Calculated properties

α-cristobalite SiO2(101) with 4.9 OCH3 per nm², etch step (*O)3Si(OCH3) + HF(g) → (*O)2SiF(OCH3) + *OH (HF breaking the Si-O back bond), 1.63 nm² cell by transition-state theory on HSE06-D3(BJ)//r2SCAN+rVV10 (remark: r2SCAN+rVV10 missed its lab check on barriers) → log10 of the rate of crossing the barrier in s⁻¹ (from the gas at 1 Torr, per free site, 25 °C) -14.7, log10 of the rate of crossing the barrier in s⁻¹ (from the gas at 1 Torr, per free site, 250 °C) -7.4, log10 of the rate of crossing the barrier in s⁻¹ (from the gas at 1 Torr, per free site, 600 °C) -3.5, log10 of the rate constant of crossing the barrier in s⁻¹ (from the adsorbed state, 25 °C) -11.7, log10 of the rate constant of crossing the barrier in s⁻¹ (from the adsorbed state, 250 °C) -1.6, log10 of the rate constant of crossing the barrier in s⁻¹ (from the adsorbed state, 600 °C) 3.8